Simulation summary

Q: What does r²SCAN give for C3KPtSb (P-3m1, no. 164)?
A: The V/N is 18 Å³/atom.

Task: estimate the r2SCAN+rVV10 result for CaNZn (P4/nmm, no. 129).
Answer: V/N 15 Å³/atom

Q: What does r²SCAN give for CdGe2O6Zn (Pbca, no. 61)?
A: The magnetization M is 0.0 Bohr magnetons per atom.

Task: estimate the r²SCAN result for NaCa2N (Cmcm).
Answer: maximum magnetic moment on an individual atom 0.02 Bohr magnetons, saturation magnetic polarisation Js 0.02 T and spin polarization ratio at the Fermi energy (absolute value) 11 %

Q: What does PBEsol give for InTa5Zr2 (P4/mmm, no. 123)?
A: The crystallographic density Dx is 13.00 g/cm^3 and the DOS(EF) is 1.21 per eV per atom.

Q: What does HSE06 give for CuH2Rb (Immm, no. 71)?
A: The calculated band gap is 2.4 eV.

Q: What does r²SCAN give for niobia (C2, no. 5)?
A: The E_f is -2.5 eV atom⁻¹.
Measurements on Nb2O5 (phase not stated) find a formation enthalpy of -442 kcal/mol.

Task: estimate the HSE06, on the structure from r2SCAN result for KS2Sc (R-3m, no. 166).
Answer: HSE06 electronic dielectric constant 4.79

Q: What does GW (G0W0 from r2SCAN) give for KLaO2 (R-3m)?
A: The calculated band gap is 5.8 eV.

Q: What does r2SCAN with independent particles and HSE06's gap, where absorption reaches 1 per μm give for layered alpha-lithium metaaluminate (gap: HSE06, wavelength: 589, thickness: 500) (remark: by direct transitions alone, 0.11 eV above the indirect gap)?
A: The E(α = 1 μm⁻¹) is 8.54 eV.

Q: What does r2SCAN+rVV10 give for LiTe (Cmcm)?
A: The E_f is -0.7 eV atom⁻¹.

Q: What does r²SCAN give for CaIrB (P-6m2)?
A: The crystallographic density Dx is 8.03 g/cm^3, the energy relative to competing phases is 40 meV atom⁻¹, the atomisation energy per atom is 5.75 eV atom⁻¹ and the DOS(EF) is 0.36 per eV per atom.

Task: estimate the r²SCAN result for OsSeS (Pmn21).
Answer: E_f -0.3 eV atom⁻¹

Q: What does r2SCAN+D4 give for hafnium nitride bromide (Pmmn, no. 59)?
A: The static dielectric constant κ is 14.

Task: estimate the r²SCAN result for CoH5KRb (Pmmm, no. 47).
Answer: maximum zone-center phonon frequency without the nonanalytic correction 1780 cm^-1, position of the strongest IR band 862 cm^-1, IR intensity ratio I_max/ΣI 34 %, integrated intensity of the strongest infrared band 4239 km/mol per formula unit and ΣI_IR/V (all modes) 103.82 km/mol per Å³

Q: What does Pollmann-Büttner model on r2SCAN, with the ions' screening give for CdMgS2 (Pna2_1, no. 33)?
A: The binding energy of the direct exciton including lattice screening is 0.0645 eV and the direct exciton radius including ionic screening is 15.2 angstrom.

Task: estimate the PBEsol result for PbSO4 (I41/a).
Answer: E_f -1.5 eV atom⁻¹
In experiments on PbSO4 (anglesite, Pnma), the formation enthalpy is -919.94 kJ/mol (298 K).

Q: What does PBEsol give for CdRbScSe3 (Cmcm, no. 63)?
A: The calculated band gap is 1.6 eV.

Q: What does r2SCAN+rVV10 give for Cd3Cl2O2 (P2_1/c, no. 14)?
A: The crystallographic density Dx is 5.73 g/cm^3, the energy relative to competing phases is 4 meV atom⁻¹ and the atomisation energy per atom is 3.12 eV atom⁻¹.

Q: What does r²SCAN give for HoTiB4 (P6/mmm)?
A: The crystallographic density Dx is 7.05 g/cm^3, the energy relative to competing phases is 19 meV atom⁻¹ and the DOS(EF) is 0.23 per eV per atom.

Task: estimate the r2SCAN+rVV10 result for defect chalcopyrite mercury gallium sulfide.
Answer: calculated direct gap Eg^dir 2.07 eV
In the lab, it shows a smallest direct gap of 2.84 eV (thiogallate, 300 K, optical).

Task: estimate the HSE06 result for NaIn(CO3)2 (Pbca).
Answer: calculated direct gap Eg^dir 5.63 eV and crystallographic density Dx 3.63 g/cm^3

Task: estimate the r²SCAN result for TlBiO2 (Pmm2).
Answer: E_f -1.0 eV atom⁻¹

Task: estimate the r2SCAN+rVV10 result for F5Zn2 (Cmmm, no. 65).
Answer: crystallographic density Dx 4.03 g/cm^3, energy relative to competing phases 70 meV atom⁻¹, atomisation energy per atom 3.30 eV atom⁻¹ and DOS(EF) 0.32 per eV per atom